Simulation summary

| Crystal | Symmetry | System | observed | Method | Remark | Result |
|---|---|---|---|---|---|---|
| tetragonal Sr2BiH2 | I4/mmm, No. 139 | - | - | SevenNet-0 (machine-learned potential) | doubtful: it relaxed to a cell whose proportions differ from the given one's by over 8% | incompressibility 33 GPa |
| hexagonal YIrAl | P-62m, No. 189 | - | - | LDA (VWN) | - | density of states within about 0.2 eV of the Fermi energy 0.725 states/eV per atom |
| tetragonal IrPt4 | I4/m, No. 87 | - | - | MACE-MPA-0 (machine-learned potential) | - | atomic volume 15.3 Å³/atom |
| orthorhombic Au3Ag4 | Immm, No. 71 | +3.6% [010] uniaxial strain | - | DFT-r2SCAN | - | distance from silver to the furthest atom in its first coordination sphere 2.953 Å; mean lateral strain ε_lat -1.387 % |
| cubic TiC | - | +1.5% [110] uniaxial strain | unstrained TiC (fcc, Fm-3m): density = 4.93 g/cm³ | DFT-r2SCAN | - | volumetric mass density 4.864 g/cc; ⟨dNN⟩ 2.158 Å; shortest bond length from Ti to its first coordination sphere 2.158 Å; distance from titanium to the furthest atom in its first coordination sphere 2.177 Å; mean lateral strain ε_lat -0.313 % |
| monoclinic In2PAs | C2/m, No. 12 | - | - | GFN1-xTB (tight binding) | - | elastic-constant Debye temperature TD 193.0 K |
| rhombohedral WMoO6 | R3m, No. 160 | under an applied pressure of 4 GPa | - | DFT-HSE06 | - | lowest ω_opt(Γ) (< 0 if imaginary) -71.99 cm-1 |
| rhombohedral Zr2SbS | R3m, No. 160 | - | - | optB86b-vdW | - | enthalpy of formation -1.20 eV/atom |
| CuAl3 | Pm-3n | - | - | PET-OMAD-S (machine-learned potential) | - | atomic volume 15.0 Å³/atom |
| rhombohedral ZnPbF6 | R-3, No. 148 | +3% [1-100] uniaxial strain | - | AM05 | without LO-TO splitting | highest optical phonon frequency at Γ 502 cm-1 |
| rhombohedral Ba2Ni2In | R-3m, No. 166 | under an applied pressure of 4 GPa | - | DFT-r2SCAN | - | calculated electronic band gap 0.00 eV |
| cubic Cu2ZnPd | Fm-3m, No. 225 | - | - | DFT-PBEsol | - | atomic volume 12.7 Å³/atom |
| orthorhombic MgLaScZrO | Pmmm, No. 47 | - | - | DFT-PBEsol | - | calculated electronic band gap 0.00 eV |
| tetragonal YCu3P | P4mm, No. 99 | - | - | DFT-PBEsol | - | resistivity ρ at 300 K 14.5 uOhm cm |
| tetragonal Ir2PtNi | I-4m2, No. 119 | biaxial ε∥ = +1.5%, (001) plane | - | DFT-PBEsol | without LO-TO splitting | highest optical phonon frequency at Γ 222 cm-1 |
| rhombohedral Mg2AsPSe6 | R3, No. 146 | - | - | rVV10 | - | incompressibility 29 GPa |
| Ag2Te | P212121 | - | Ag2Te (α, monoclinic, P21/c): Debye temperature = 150 K (80 K) | DFT-PBEsol | - | GH 17.22 GPa; Hill-averaged Young's modulus 47.61 GPa; νH 0.383; longitudinal sound velocity vl (polycrystalline) 3.239 km/s; polycrystalline transverse sound velocity 1.413 km/s; elastic-constant Debye temperature TD 169.5 K |
| tetragonal CsNaHgS2 | I-4m2, No. 119 | - | - | DFT-r2SCAN | without LO-TO splitting | highest optical phonon frequency at Γ 276 cm-1 |
| rhombohedral MoBr6 | R-3, No. 148 | under an applied pressure of 2 GPa | - | MGGAC | - | calculated electronic band gap 0.36 eV |
| tetragonal Ta2W2Ru | I4/mmm, No. 139 | - | - | DFT-PBEsol | - | density of states within about 0.2 eV of the Fermi energy 0.751 states/eV per atom; GH 103.8 GPa; Hill-averaged Young's modulus 277.3 GPa; C11 394.8 GPa; C12 256.9 GPa; C13 200.3 GPa |
| rhombohedral Sn5SSe2Te2 | R3m, No. 160 | in the unit cell of Ge5SSe2Te2 | - | DFT-r2SCAN | - | ⟨dNN⟩ 2.901 Å; mean bond length between the Sn site and its 6 nearest neighbours 2.925 Å |
| hexagonal Ti2S | P63/mmc, No. 194 | in the unit cell of Hf2S | - | DFT-r2SCAN | without LO-TO splitting | highest optical phonon frequency at Γ 227 cm-1 |
| tetragonal Hg5S4Se | I4/mmm, No. 139 | - | - | DFT-r2SCAN | - | volumetric mass density 9.256 g/cc; ⟨dNN⟩ 2.740 Å; lattice parameter a 3.937 Å; lattice parameter c 28.02 Å; mean bond length between the Hg site and its 6 nearest neighbours 2.790 Å |
| orthorhombic YAgSSe | Cmm2, No. 35 | - | - | LDA+SOC | - | hole conductivity effective mass (directional harmonic mean) 0.573 m_e |